Computed values

Crystal & Symmetry & Case & Functional & Remark & Result & lab value \\
\hline
Pd7Se6 & P4/mmm & - & r2SCAN meta-GGA & - & shear modulus 32 GPa; elastic modulus 86 GPa & - \\
RaTe & P6$_3$/mmc, no. 194 & - & G0W0@r²SCAN & - & one-shot GW band gap 3.40 eV & - \\
Al$_4$Zn$_{13}$Pt$_{15}$ & P4mm, no. 99 & - & r2SCAN meta-GGA & - & magnetic moment 0.00 μB per atom & - \\
V4CoNi3Cu4 & P2/m & - & r2SCAN meta-GGA & - & heat of formation -0.07 eV per atom & - \\
SrBaSiO$_4$ & P2$_1$2$_1$2$_1$, no. 19 & - & DFT (PBEsol) & - & heat of formation -3.11 eV per atom & - \\
ZrY$_5$N$_6$ & C2/m, no. 12 & neutral nitrogen monovacancy (V$_{\mathrm{N}}$) & r2SCAN meta-GGA & - & total magnetic moment change ΔM upon vacancy formation 0.00 Bohr magnetons & - \\
Cu$_3$Li$_5$Cs$_8$Te$_8$ (10-10) & P-6m2, no. 187 & - & HSE06, as a correction to r²SCAN+rVV10 & from the mean of two faces 0.3 eV apart & E$_{vac}$ − E$_{VBM}$ (HSE06) 3.05 eV; depth of the HSE06 conduction band edge below the vacuum level at the most stable surface 0.91 eV & - \\
CuInS2 & Cm & - & HSE06 hybrid DFT & - & theoretical smallest valence-to-conduction band separation at the same k-point 0.84 eV; crystallographic density D$_x$ 4.66 g/cm³; energy above the convex hull of competing phases 34 meV per atom & CuInS2 (chalcopyrite, I-42d): band gap 1.5 eV, density 4.71 g/cm³ \\
Al$_7$MgAg$_{23}$EuF$_{48}$ & P1, no. 1 & - & r2SCAN meta-GGA & the magnetic order is undecided & largest atom-resolved magnetic moment 6.39 Bohr magnetons; net magnetization 0.07 T; absolute DOS spin polarization at E$_F$ 73 %; energy advantage of parallel spin alignment over the best alternative arrangement 0.0 meV per magnetic atom & - \\
PtRe$_2$C & R-3m, no. 166 & - & r2SCAN meta-GGA & - & bulk modulus B$_0$ 354 GPa & - \\
Zn$_3$SrTe$_4$ & I-42m, no. 121 & - & r2SCAN meta-GGA & - & shear modulus 8 GPa; elastic modulus 23 GPa & - \\
TiBa$_3$O$_5$ & I4/mcm, no. 140 & - & HSE06 hybrid DFT & - & cell volume per atom 17.6 Å³ per atom & - \\